Computed values

When a CsLiCdO2(010) slab in P-1 (slab thickness = 16.9 Å) is calculated with BLYP+D3(BJ), the conduction band minimum below the vacuum level is 1.70 eV.
When a (11-20) thin film of ScInS2 (ca. 7 Å thick, in the ordered crystal's own setting, outermost S sites occupied by Te) is calculated with HSEsol, the conduction band minimum below the vacuum level is 3.67 eV.
We ran GGA-PBEsol on the (010) surface of Mg2ZnTe3 in Cc (20.1 Å film) and found that its conduction band minimum below the vacuum level is 3.59 eV.
We ran DFT-LDA on a (001) thin film of MgCd4O5 (~9 Å thick, outermost Cd replaced by Zn) and found that its conduction band minimum below the vacuum level is 5.54 eV.
We ran GGA-PBEsol on an In4GaP5(100) slab in I-4m2 (slab thickness = 4.1 Å) and found that its conduction band minimum below the vacuum level is 3.95 eV.
We ran GGA-PBEsol on an atomically thin sheet of InSbSe3 (remark: doubtful) and found that its conduction band minimum below the vacuum level is 4.64 eV.
We ran GAM on a BeTlBr3(001) slab in C2/m (slab thickness = 10.8 Å) and found that its conduction band minimum below the vacuum level is 2.78 eV.
When an atomically thin sheet of SrMg2I6 in C2/m (2 layers thick) is calculated with DFT-LDA, the conduction band minimum below the vacuum level is 2.97 eV.
When a CaAg2GeF8(010) slab in Cmmm (slab thickness = 3.8 Å) is calculated with HSE, the conduction band minimum below the vacuum level is 3.49 eV.
We ran HSE on the (001) surface of RbSb in P212121 (12.7 Å film) and found that its conduction band minimum below the vacuum level is 1.14 eV.
When a Be2SnGeP4(100) slab in I-4 (slab thickness = 10.5 Å) is calculated with vdW-DF2 (remark: doubtful: the cells may differ in a second way, such as a distortion that only some of them made, so their differences needn't come from the stated change), the conduction band minimum below the vacuum level is 4.40 eV.
When a FrCdI3(001) slab in C2/m (slab thickness = 18.2 Å) is calculated with mBEEF, the conduction band minimum below the vacuum level is 2.79 eV.
We ran r²SCAN on a Hg2ZnSe3(11-20) slab in P3m1 (slab thickness = 6.3 Å) and found that its conduction band minimum below the vacuum level is 4.39 eV.
When an InGa4P5(100) slab in I-4m2 (slab thickness = 5.9 Å) is calculated with r²SCAN, the conduction band minimum below the vacuum level is 4.90 eV.
We ran HSE on a sheet of TiCl2 and found that its conduction band minimum below the vacuum level is 3.01 eV.
We ran r²SCAN+D3(BJ)+SOC on a CsSnFBr2(010) slab in P21/m (slab thickness = 6.6 Å) (remark: doubtful: the cells may differ in a second way, such as a distortion that only some of them made, so their differences needn't come from the stated change) and found that its conduction band minimum below the vacuum level is 2.32 eV.